Simulation summary

* yttrium iron gallium germanide (Y3FeGa3Ge2) [P-62m]: r²SCAN ΔHf -0.68 eV per atom
* intermetallic Sr3YSn12 [P4/mmm]: r²SCAN ΔHf -0.38 eV per atom
* CsLa3F10 [Fm-3m]: r²SCAN ΔHf -4.27 eV per atom
* nickel ruthenium sulfide (Ni2RuS4) [Imma]: r²SCAN ΔHf -0.48 eV per atom